DFT results

* PbTiO<sub>3</sub> (No. 38): DFT-LDA theoretical min. direct gap 2.518 eV